1. C (carbon) in Fd-3m, no. 227, interstitial helium (He_i) diffusion, diamond-cubic, neutral charge state: HSE migration barrier (in all three dimensions) 2.29 eV